Simulation summary

antiperovskite InNSc₃ (space group Pm-3m, #221) / GGA-PBEsol / density of states within about 0.2 eV of the Fermi level 0.461 states/eV per atom
Cu₂GeHf₂Sb₂Si (space group P-4m2, #115) / r²SCAN / density of states within about 0.2 eV of the Fermi level 0.188 states/eV per atom / shear modulus (Hill average) 53.80 GPa / Young's modulus (Hill average) 138.8 GPa / elastic constant C11 194.7 GPa / elastic constant C12 81.42 GPa / elastic constant C13 81.96 GPa
Cu₃In₂Sn (space group Amm2, #38) / LDA / density of states within about 0.2 eV of the Fermi level 0.367 states/eV per atom
Cu₅Ta₃ (space group P4/mmm, #123), (001)-plane biaxial strain: +0.8% / r²SCAN / density of states within about 0.2 eV of the Fermi level 0.834 states/eV per atom / mean in-plane stress, positive in tension 1.415 GPa
FeTe (space group P63/mmc) / r²SCAN+SOC / density of states within about 0.2 eV of the Fermi level 0.897 states/eV per atom / largest spin moment on one atom 2.843 μB / largest orbital moment on one atom, in size 0.054 μB [measured: FeTe (P4/nmm): ordered moment 2.3 μB (for Fe, approximate)]
PtRu (space group P4/mmm, #123), under +1.12% shear between [001] and [100] / HSE / density of states within about 0.2 eV of the Fermi level 0.895 states/eV per atom / mean Fermi velocity 7.432 10⁵ m/s / energy relative to the unstrained cell 1.230 meV/atom / shear stress 2.494 GPa
CaGePd₃ (space group Imma, #74) / vdW-DF-cx / density of states within about 0.2 eV of the Fermi level 0.426 states/eV per atom
Ga₂Ge₂Se₅ (space group P-3m1, #164) / TM / density of states within about 0.2 eV of the Fermi level 0.171 states/eV per atom
C₄Ta₃V (space group Pm-3m, #221) / r²SCAN / density of states within about 0.2 eV of the Fermi level 0.436 states/eV per atom
Al₂GaMgZn (space group I4mm, #107) / r²SCAN+SOC / density of states within about 0.2 eV of the Fermi level 0.222 states/eV per atom
Ag₃Sn₅ (space group Pmmm, #47) / r²SCAN+SOC (remark: doubtful) / density of states within about 0.2 eV of the Fermi level 0.317 states/eV per atom
CuFePt₆ (space group P4/mmm, #123) / LDA / density of states within about 0.2 eV of the Fermi level 0.870 states/eV per atom / spin polarisation near the Fermi level -11.53 % / shear modulus (Hill average) 101.2 GPa / Young's modulus (Hill average) 270.9 GPa / elastic constant C11 376.9 GPa / elastic constant C12 225.4 GPa